DFT results

rev-vdW-DF2 gives the reaction N2H4* + Cl* → NH2NH* + HCl* on Ru(0001) precovered with 5.9 Cl per nm² (1.02 nm² cell) a nitrogen-hydrogen distance in the activated complex (bond being broken) of 1.51 Å, a d(H–Cl) at the transition state for the incipient bond of 1.43 Å, a ν‡ (magnitude of the imaginary frequency, fixed slab) of 304 1/cm, a net charge on the adsorbate at the saddle point (Bader partitioning) of -0.34 e and a change in forward activation energy on including zero-point energy of -0.18 eV.
DD-PBE0 on HSE06 geometries gives the F–Sc complex (FO–ScHf) in HfZrO4 [Pc] (polar orthorhombic phase, Hf and Zr in alternate (001) planes, charge +1, spin 1/2, on the O site with 2 Hf and 1 Zr at a mean 2.11 Å, about C1 symmetry, nucleus: Hf with 7 O at 2.02 to 2.26 Å, 3.18 Å from the atom with the most spin) (remark: a lower, rearranged state exists; the isotropic part lacks core polarization) an isotropic component of the ¹⁷⁷Hf hyperfine tensor of -1.77 MHz and a dipolar ¹⁷⁷Hf hyperfine coupling constant T (A∥ = a_iso + 2T) of 0.25 MHz.
r2SCAN+rVV10 predicts that initially bare Al(100), after adsorbing 9.4 I per nm² (1.27 nm² cell) (remark: a rebuilt layer, which a real surface needn't reach; from a provisional projection) has an initial (pre-modification) average ICOHP of the surviving Al–Al back bonds of a lifted surface Al that gains 3 I from the added atoms of -2.57 eV and a mean ICOHP of unbroken backbonds to Al after surface modification (lifted surface Al bound to 3 of the added I atoms) of -2.67 eV.
r2SCAN+rVV10 predicts that a w-Al0.86Sc0.14N(0001) parallel-plate capacitor (MoSi2(110) plates, shorted, V = 0) (8 cation planes thick, ordered alloy with zigzag chains of the rarer cation, tetragonal MoSi2 strained to fit the film, abrupt single-domain model) (remark: not checked against measurements) has a lowest eigenvalue of the in-plane strain tensor of the electrode matched to the film (tension positive) of 6.9 % and a maximum principal strain of the electrode matched to the film (tensile positive) of 7.5 %.
r2SCAN+rVV10 gives the reaction O-Zr(C5H5)(NMe2)2* + H2O → O-Zr(C5H5)(NMe2)(OH)* + HNMe2 (co-reactant's ligand exchange; following O-H* + ZrCp(NMe2)3 → O-Zr(C5H5)(NMe2)2* + HNMe2; the grafted Zr is bonded to two O of the surface) on hydroxylated monoclinic HfO2(-111), with 2.3 terminal OH and 2.3 bridging OH per nm² (1.31 nm² cell) (remark: not checked against measurements; includes a rearrangement after desorption) a desorption energy of the gaseous product of -0.98 eV.
HSE06 on r2SCAN geometries predicts that an O atom (bonded to 4 Zn at 1.97 to 2.10 Å) in non-crystalline In–Ga–Zn oxide with [In]:[Ga]:[Zn] = 2:1:3 (defect-free, quenched sample 3) (remark: such values missed their lab check; a learned potential made the glass) has a ¹⁷O C_Q of 2.58 MHz.
PBEsol (partly with r2SCAN force constants) + T-matrix and Boltzmann transport gives H substituting for Se (HSe) in ZnSe (charge +1, H relaxed off the site, no free-carrier scattering, 1e20 defects/cm³, 300 K, relaxation-time approximation) (remark: the same calculation in r2SCAN missed its lab check on dopants that give free carriers; the defect's scattering is probably a little low) a vibrational frequency below which modes carry 50% of the phonon heat flux of 0.97 THz and a mean free path below which phonons carry 50% of the heat of 130 nm.
RPBE on r2SCAN geometries gives vacancy-mediated migration of Ir in hexagonal Pd2Si [P-62m] (on Pd's site, paired with a vacancy of Pd) (remark: the same calculation in r2SCAN missed its lab check) a Q at fixed vacancy concentration of 1.23 eV.
HSE06 on r2SCAN geometries gives a Zn atom (bonded to 4 O; 2.65 Å from the defect) at interstitial H (charge +1; as a hydroxyl; nearest metals Zn at 2.3 Å, Zn at 2.4 Å, Zn at 2.5 Å, Zn at 2.6 Å and In at 2.8 Å) in non-crystalline In–Ga–Zn oxide with [In]:[Ga]:[Zn] = 1:3:6 (remark: such values missed their lab check; a learned potential made the glass; includes a lasting rearrangement of the glass) a ⁶⁷Zn quadrupole coupling constant (C_Q) of 19.1 MHz.
r²SCAN gives the Ca–Ge complex (CaAl–GeAl) in AlN (charge 0) (remark: such values missed their lab check) an initial-state chemical shift of the nitrogen 1s binding energy for one atom 1.3 Å from the centre of the defect, referenced to the perfect lattice of 0.03 eV, an initial-state chemical shift of the nitrogen 1s binding energy for one atom 2.4 Å from the centre of the defect, referenced to the perfect lattice of 1.03 eV, an initial-state chemical shift of the nitrogen 1s binding energy for one atom 2.5 Å from the centre of the defect, referenced to the perfect lattice of 0.99 eV, an initial-state ΔE_B(N 1s), defective minus perfect crystal, for a single atom 2.7 Å from the defect centre (lower signed value of 2 site types there) of -1.01 eV, an initial-state N 1s core-level binding energy shift relative to the pristine crystal for an atom 2.7 Å from the defect center (higher value of 2 inequivalent site types at that distance) of -0.72 eV and an initial-state chemical shift of the nitrogen 1s binding energy for one atom 3.3 Å from the centre of the defect, referenced to the perfect lattice of 0.81 eV.
HSEsol gives the Mg–Sn complex (MgSi–SnSi) in α-quartz SiO2 [P3221] (in its lowest form at each charge) (remark: not checked against measurements) a charge-state -2 relaxation volume, Fermi level pinned to the valence band edge of 26.0 Å³, a relaxation volume in charge state -2 with the Fermi level at the conduction band minimum of -7.4 Å³, a strain derivative of the defect formation energy, dE_f/dε, for biaxial tension in the (001) plane, q = -2, E_F at the VBM of -122 meV/%, a strain derivative of the defect formation energy for uniaxial stress along [100] (tensile strain positive), charge state -2, E_F at the VBM, minimum over defect orientations of -85 meV/% and a formation energy change per unit tensile strain under [100] uniaxial stress, highest value over orientations, q = -2, E_F at the valence band maximum of -38 meV/%.
r2SCAN on r2SCAN+rVV10 geometries gives a C atom (in C6H14N; bonded to H, N and 2 C; C-N 1.47 Å, C-C 1.53 to 1.54 Å) of the adsorbed product of the step SiH3* → SiH2* + H* (earlier: SiH3(NiPr2) dissociates at its bond to NiPr2) on clean anatase TiO2(101) surface (coverage 0.86 per nm²) (remark: the product may have lower forms) a ground-state q_Bader(C) of 0.39 e, a QTAIM charge of C in the presence of the core hole, including the hole's charge of -0.69 e and a screening electrons gained by the adsorbate with the core hole (Bader count, which overstates charge transfer) of 0.25.
rev-vdW-DF2//r2SCAN+rVV10 gives the ligand transfer F* + CF3COOH → CF3COO* + HF, which hands CF3COO to a top Zn atom (originally bonded to 4 F and 1 O) on F-terminated wurtzite ZnO(10-10) with 11.9 F/nm² (1.34 nm² cell) (remark: not checked against measurements; the product has a lower form; the surface is metastable, as it has a lower form) a reaction energy from the separated reactants to the separated products of -0.03 eV and a product desorption energy of 0.47 eV.
LDA gives ZrO2:(Sc,W) in the polar Pca2₁ phase, on 12.5% and 6.25% of cation sites respectively (stress-free, one quasi-random Zr26Sc4W2O64 cell, single domain, axis 1 the long one and 3 along the polarization as counted from fluorite) (remark: not checked against measurements) a piezoelectric tensor component e33 of -1.92 C/m², a piezoelectric tensor component e31 of -1.74 C/m², a piezoelectric tensor component e32 of -1.90 C/m², a piezoelectric tensor component e15 of -0.29 C/m² and a piezoelectric tensor component e24 of 0.73 C/m².
RPBE//rev-vdW-DF2 gives the reaction Cu(hfac)(cod)* → Cu(cyclo[CCH2CH2CHCHCH2CH2CH])(hfac)* + H* on Al/Cu-terminated θ-CuAl2(101) (cod: 1,5-cyclooctadiene, hfac: hexafluoroacetylacetonate) (remark: the surface itself rearranges; it probably has a faster way to split) a forward barrier E_a,fwd, referenced to the adsorbed reactant of 1.58 eV and an E_TS − E(gas-phase reactant) of 1.33 eV.
HSE06 on r2SCAN geometries predicts that an In atom (with a share of the trapped electrons; neighbours O at 2.14, 2.19, 2.24 and 2.38 Å; nearest metal Zn at 2.84 Å; 1.81 Å from the defect) at an O vacancy holding one H (charge -1; as H on metal; the missing O was bonded to 2 In and 2 Zn; nearest metals Zn at 1.8 Å, In at 1.8 Å, Zn at 2.3 Å, In at 2.3 Å and Zn at 3.3 Å) in amorphous In-Zn oxide (In:Zn = 2:1) (remark: such values missed their lab check, which had only other elements; a learned potential made the glass; the structure isn't a minimum in HSE06; it may ionize in a larger cell; metals trap two of the electrons, and in HSE06 such forms are almost never as stable as charge +1) has a ¹¹⁵In nuclear quadrupole coupling constant (C_Q) of 305 MHz and a quadrupolar asymmetry of 0.33.
PBEsol predicts that a freestanding 0.41 nm thick membrane with (111) surface orientation, made of cubic CoAl [Pm-3m] (5 atomic layers, both faces Al-terminated, 300 K, current along [1-21]) (remark: not checked against measurements) has a (σ/τ)/(σ/τ)_bulk at equal constant τ of 1.07.
r²SCAN gives an O atom (bonded to 3 Ga at 1.84 to 1.95 Å) in amorphous Ga-Zn oxide (Ga:Zn = 5:1) (defect-free, quenched sample 3) (remark: such values missed their lab check; a learned potential made the glass) a ¹⁷O C_Q of 6.13 MHz and a quadrupolar asymmetry of 0.12.
PBE0-D3(BJ)/SMD//B3LYP-D4 predicts that the Si(GeH3)3-H cluster modelling SiGe, with its Si-H bond oxidized by H2O2 + F⁻ in aqueous solution (3 further explicit waters, etchant at 1 mol/L, its parts already together, multistep oxidation) (remark: this method missed its lab check; the change with temperature is unreliable) has a log10 of the Eyring rate constant per bond (s⁻¹) at 80 °C and 1 M preassociated etchant of -6.1.
HSE06 predicts that Au on Zr's site in monoclinic ZrO2 [P21/c] (net spin 1 μB at charge -2 and 0 μB at charge -3, in a metastable form at charge -2) (remark: it has rearranged away from the named sites; one vibration describes it poorly; the host also self-traps holes; such barriers missed their lab check, and real ones can be far lower) has a classical barrier for hole capture at charge state -3 (configuration-coordinate diagram) of 1.12 eV and a Marcus activation energy for hole capture by the defect in charge state -3 of 0.24 eV.
r²SCAN gives trigonal Ni2Al3 [P-3m1] (D513 structure, in shear on (10-11) along [-12-10], other stresses relaxed) (remark: the indices depend on the axes' setting, which may be turned 180° about c from the usual one) a τ_true at shear strain γ = 21% of 16.5 GPa, a τ_true at shear strain γ = 24.5% of 17.6 GPa, a τ_true at shear strain γ = 28% of 17.8 GPa, a τ_true at shear strain γ = 29.8% of 17.5 GPa and a τ_true at shear strain γ = 31.5% of 16.3 GPa.
HSE06 on r2SCAN geometries gives an In atom (bonded to 5 O; to 6 O without the defect; 3.81 Å from the defect) at an O vacancy (charge +2; the missing O was bonded to 1 In and 2 Ga; nearest metals Ga at 2.0 Å, Ga at 2.3 Å, In at 2.5 Å, Ga at 2.9 Å and Ga at 3.1 Å) in amorphous In-Ga-O with In:Ga = 1:2 (remark: such values missed their lab check, which had only other elements; a learned potential made the glass; the sign means little, as η is near 1) a ¹¹⁵In nuclear quadrupole coupling constant (C_Q) of -283 MHz.
rev-vdW-DF2 predicts that the reaction PH3* → PH2* + H* on Rh(100) (remark: not checked against measurements) has a reaction energy with each species adsorbed separately of -0.91 eV.
LAK on r2SCAN geometries gives an O atom (bonded to 3 Ga; 3.39 Å from the defect) at interstitial H (charge -1; as H on metal; nearest metals In at 1.7 Å, In at 3.0 Å, Ga at 3.1 Å, Ga at 3.3 Å and Ga at 3.6 Å) in non-crystalline In–Ga–Zn oxide with [In]:[Ga]:[Zn] = 2:3:1 (remark: such values missed their lab check; a learned potential made the glass; usually not the lowest form at this charge) a ¹⁷O C_Q of 4.67 MHz.
rev-vdW-DF2 predicts that the surface reaction SiBr2Cl(ads) → SiBrCl(ads) + Br(ads) on ScSi(010) with mixed Sc/Si termination (c < a < b) (remark: the saddle has no imaginary mode on a rigid slab; the barrier may be too low, as DFT didn't follow the whole path) has a silicon-bromine distance in the activated complex (bond being broken) of 2.83 Å, a net charge on the adsorbate at the saddle point (Bader partitioning) of -1.18 e and a change in forward activation energy on including zero-point energy of -0.01 eV.
r2SCAN on HSE06 geometries gives the C–Si complex (CO–SiAl) in alpha-Al2O3 [R-3c] (charge +2, spin 1/2, about C1 symmetry, nucleus: O with 4 Al at 1.86 to 2.12 Å, 2.53 Å from the atom with the most spin) (remark: in a test radical the isotropic part was over 25% off the all-electron value) an isotropic ¹⁷O HFCC of -26.4 MHz and an anisotropic part b of the ¹⁷O hyperfine interaction (A∥ = a_iso + 2b) of -9.29 MHz.
B3LYP-D4/C-PCM gives the first TS on the Zr–O cleavage pathway for F⁻ attack on the ZrO2 model cluster Zr(OH)2F-OZr(OH)3 in aqueous solution (3 further explicit waters, etchant at 1 mol/L, a path on which the metal first binds the new group; at this point: Zr-F forms) an internuclear distance of the scissile Zr–O bond to the leaving group of 2.175 Å, an absolute value of the imaginary frequency of 72 1/cm, a forming Zr–F bond distance of 3.382 Å and an angle between the incoming and leaving groups at the reaction center of 91 deg.
r2SCAN+rVV10 predicts that the reaction Zn(C2H5)2(g) → ZnC2H5* + C2H5* (dissociative adsorption) at the two atoms of one dimer (bare As and bare As) on clean GaAs(001)(2×4)-β2 (the dimer is a top one, 2.55 nm² cell) has a TS distance between the Zn and As atoms that become bonded of 5.22 Å, a TS distance between the C and As atoms that become bonded of 2.25 Å, a TS bond length of the Zn–C bond that is cleaved of 2.29 Å and a ν_i(TS), lower bound of 92 1/cm.
LAK ΔSCF on r2SCAN geometries predicts that a Zn atom (neighbours O at 1.87, 1.93 and 2.15 Å; H at 1.76 Å; nearest metal Zn at 2.58 Å; 1.76 Å from the defect) at an O vacancy holding one H (charge -1; as H on metal; the missing O was bonded to 4 Zn; nearest metals Zn at 1.9 Å, Zn at 1.9 Å, Zn at 2.0 Å, Zn at 2.5 Å and In at 3.0 Å) in amorphous In-Zn-O with In:Zn = 1:5 (remark: not checked against measurements; a learned potential made the glass; it may ionize in a larger cell; metals trap two of the electrons, and in HSE06 such forms are almost never as stable as charge +1; without the cell's charged background, about 0.2 eV higher per unit of positive charge) has a Zn 2p binding energy relative to the average for zinc in the defect-free film of 0.49 eV.
HSE06-D3(BJ)//r2SCAN+rVV10 gives the ligand transfer F* + Zn(CH3)2 → CH3* + ZnF(CH3), which hands CH3 to a top In atom (originally bonded to 6 F) on InF3(01-12) surface (1.17 nm² cell) (remark: r2SCAN+rVV10 missed its lab check on barriers; a barrierless path may exist; a lower path may exist; the product has a lower form; the saddle may be that of another motion) a maximum energy climb along the path through desorption, from any state to a later one of 2.06 eV.
rev-vdW-DF2 predicts that CH3CH(CH2)CH3/Al3Ta(110) (Al-terminated, Al precoverage 17.2 nm⁻²) (1.4 nm² cell) (remark: the surface itself rearranges) has a closest C(ads)–Al(surf) contact of 2.01 Å and a largest C-C bond length inside the adsorbate of 1.54 Å.
r²SCAN predicts that an O atom (bonded to 2 In and 2 Zn; 3.85 Å from the defect) at an O vacancy (charge +2; the missing O was bonded to 4 Zn; nearest metals Zn at 1.8 Å, Zn at 1.9 Å, Zn at 2.0 Å, Zn at 2.1 Å and Zn at 3.0 Å) in amorphous In-Zn-O with In:Zn = 1:3 (remark: not checked against measurements; a learned potential made the glass; without the cell's charged background, about 0.2 eV higher per unit of positive charge; with the core hole its sign may differ) has an O 1s XPS binding energy shift (initial-state approximation) referenced to the mean of all O sites in the defect-free film of -0.11 eV and an O 1s BE shift (initial state only, same atom, defective minus pristine) of -0.15 eV.